Computed values

Formula, Symmetry, Theory, Result
Y4IrI5, C2/m, r2SCAN+rVV10, "spin polarisation of the current, negative for the minority spin -2 %; root-mean-square Fermi velocity 2.50 10⁵ m/s; lowest plasma frequency of any direction 0.51 eV; resistivity times mean free path 105.9 10⁻¹⁶ Ω m²; resistivity times mean free path, along the best axis 46.3 10⁻¹⁶ Ω m²; resistivity times mean free path, along the worst axis 355.4 10⁻¹⁶ Ω m²"
hexagonal intermetallic NbNiSn, P6_3mc, DFT (r2SCAN), formation energy -0.20 eV per atom
orthorhombic CsIO2, Amm2, r2SCAN+rVV10, formation energy -0.94 eV per atom
monoclinic SrHf2Se4 (strontium hafnium selenide), P2/m, r2SCAN+rVV10, least plasma energy over polarisations 1.59 eV; share of sunlight that a flat surface absorbs 60 %; plasmonic quality −ε1/ε2 at 633 nm 0.00; reflectance at 633 nm 16 %; transmittance of daylight through a film 200 nm thick 6 %; contrast of the reflectance between polarisations at 633 nm 21 points